First-principles data

RPBE//rev-vdW-DF2 predicts that the reaction C5H6* → C5H5* + H* on the Ru(10-15) surface has a transition-state energy relative to the adsorbed reactant of 0.61 eV and a transition-state energy relative to the gas-phase reactant of -1.01 eV.